Simulation summary

| Formula | Case | Functional | Remark | Result |
|---|---|---|---|---|
| S-doped NiSi(212)/Si(001) interface (S on Si site) | 1.69×10¹⁴ atoms/cm² | HSE06 | a lone dopant may differ; an idealized interface; the same calculation in r2SCAN failed its lab check | electron Schottky barrier height 0.45 eV; ΦBp 0.70 eV |
| YC2 in contact with AlN(10-10) | - | r²SCAN with HSE06 band edges | this method failed its lab check | n-type barrier height 2.38 eV; p-type barrier height 3.23 eV |
| hexagonal Ta2GaC(0001)/tetragonal HgCdTe2(100) [zincblende (110)] | - | r²SCAN+rVV10 with HSE06 band edges | this method failed a lab check: a barrier's change between two metals on one substrate | n-type barrier height -0.58 eV; p-type barrier height 1.01 eV |
| Pm-3m NdCd(110) on Pnma GdScO3(100) | - | r²SCAN+rVV10 with HSE06 band edges | this method failed a lab check: a barrier's change between two metals on one substrate; 4f levels left out | n-type barrier height 2.09 eV; p-type barrier height 4.19 eV |
| Fm-3m Au(100) on P4/nmm LaSF(001) | - | r²SCAN+rVV10 with HSE06 band edges | this method failed a lab check: a barrier's change between two metals on one substrate | n-type barrier height 0.01 eV; p-type barrier height 2.34 eV |
| monolayer SnO on Bi(0001) | - | r²SCAN+rVV10 with HSE06 band edges | this method failed a lab check: a barrier's change between two contacts, against spectra | n-type barrier height 1.786 eV; p-type barrier height 2.202 eV |
| Tl(0001) on YF3(010) (β-YF3 structure) | - | r²SCAN+rVV10 with HSE06 band edges | - | n-type barrier height 3.08 eV |
| Ti(0001)/LiYF4(101) (scheelite type) stack | - | r²SCAN+rVV10 with HSE06 band edges | - | n-type barrier height 3.12 eV |